Q: What does r2SCAN give for an O atom (bonded to 2 In, 1 Ga and 1 Zn; 2.55 Å from the defect) at an O vacancy holding one H (charge +1; as H on metal; the missing O was bonded to 2 In and 2 Ga; nearest metals Ga at 1.8 Å, In at 2.1 Å, Ga at 2.3 Å, In at 2.5 Å and In at 3.6 Å) in InGaZnO4 (amorphous, quench rate = 270 K/ps) (remark: such values missed their lab check; a learned potential made the glass)?
A: The ¹⁷O quadrupolar coupling constant C_Q is 4.03 MHz and the EFG tensor asymmetry is 0.56.